formula	space group	method	remark	energy of mixing from SrGa4S7 and SrAl4S7 in the C2/c structure [meV/atom]
triclinic SrAl2Ga2S7	#2	CAM-B3LYP	doubtful: it includes the strain energy of another functional's geometry	1.595